At the r²SCAN level, BaS8 (C2/c, No. 15) shows a modulus of rigidity (G) of 6 GPa and a Young's modulus of 15 GPa.
According to GGA-PBEsol, Tm4S3 (R-3m, No. 166) has a modulus of rigidity (G) of 46 GPa and a Young's modulus of 119 GPa.
At the r²SCAN level, WIrB4 (P-6m2, No. 187) shows a modulus of rigidity (G) of 193 GPa and a Young's modulus of 482 GPa.
According to r²SCAN, Mg4ZrN3 (R-3m, No. 166) has a modulus of rigidity (G) of 47 GPa and a Young's modulus of 119 GPa.
According to r²SCAN, ZrZn (Pm-3m, No. 221) has a modulus of rigidity (G) of 53 GPa and a Young's modulus of 137 GPa.
At the r²SCAN level, Lu6Th2V5Re3B32 (Pm) shows a modulus of rigidity (G) of 206 GPa and a Young's modulus of 474 GPa.
According to r2SCAN+rVV10, GaSbS (Pnma, No. 62) has a modulus of rigidity (G) of 26 GPa and a Young's modulus of 64 GPa.
At the r²SCAN level, InSnTaO6 (P42nm) shows a modulus of rigidity (G) of 94 GPa and a Young's modulus of 245 GPa.
According to GGA-PBEsol, Sc4O3 (Cmmm, No. 65) has a modulus of rigidity (G) of 85 GPa and a Young's modulus of 216 GPa.
According to r²SCAN, ScAlF6 (R-3, No. 148) has a modulus of rigidity (G) of 39 GPa and a Young's modulus of 75 GPa.
At the r²SCAN level, TlIn3S3 (Pnnm) shows a modulus of rigidity (G) of 18 GPa and a Young's modulus of 45 GPa.
According to r²SCAN, LaNb3O6 (P6322) has a modulus of rigidity (G) of 92 GPa and a Young's modulus of 232 GPa.
At the r²SCAN level, Tc3N (P63/mmc, No. 194) shows a modulus of rigidity (G) of 179 GPa and a Young's modulus of 459 GPa.
According to r2SCAN+rVV10, Ca2Pb3Si3O11 (P-6) has a modulus of rigidity (G) of 35 GPa and a Young's modulus of 86 GPa.
At the r2SCAN+rVV10 level, MoSCl (F-43m, No. 216) shows a modulus of rigidity (G) of 43 GPa and a Young's modulus of 106 GPa.
At the r²SCAN level, NaZn2InTe4 (Pmn21) shows a modulus of rigidity (G) of 12 GPa and a Young's modulus of 32 GPa.
At the r²SCAN level, Mg19Zn8N18 (I4/mmm, No. 139) shows a modulus of rigidity (G) of 31 GPa and a Young's modulus of 83 GPa.
According to r²SCAN, KSr2V4Si2N11 (P4bm, No. 100) has a modulus of rigidity (G) of 57 GPa and a Young's modulus of 144 GPa.
According to r²SCAN, Li3PbBi3Te7 (R3, No. 146) has a modulus of rigidity (G) of 17 GPa and a Young's modulus of 42 GPa.
At the r²SCAN level, BaAgO2 (P4/mmm, No. 123) shows a modulus of rigidity (G) of 51 GPa and a Young's modulus of 129 GPa.
At the r²SCAN level, TiV2Pt (P42/mmc, No. 131) shows a modulus of rigidity (G) of 105 GPa and a Young's modulus of 267 GPa.
According to r²SCAN, copper magnesium tin sulfide (I-42m, No. 121) has a modulus of rigidity (G) of 26 GPa and a Young's modulus of 71 GPa.
According to r²SCAN, ordered Mg0.5Zn0.5S (P-4m2, No. 115) has a modulus of rigidity (G) of 27 GPa and a Young's modulus of 70 GPa.
At the r²SCAN level, Na4MgN (P4/nmm) shows a modulus of rigidity (G) of 11 GPa and a Young's modulus of 27 GPa.